Calculated properties

compound	case	method	electron affinity [eV]
GeO2 (germanium dioxide)	(001) surface slab, film thickness ~11 Å	PBE+D3(BJ)	6.03